Calculated properties

gas-phase dissociative electron attachment e⁻ + SiH2(OMe) → SiH(OMe)⁻ + H / PBE0-D3(BJ)//ωB97X-D3(BJ) (remark: not checked against measurements) / thermodynamic threshold (T = 0 K): 1.87 eV